compound, space group, method, density of states within about 0.2 eV of the Fermi level [states/eV per atom], mean Fermi velocity [10⁵ m/s]
hexagonal ZrAgSi, P-6m2, HSE, 0.372, 3.899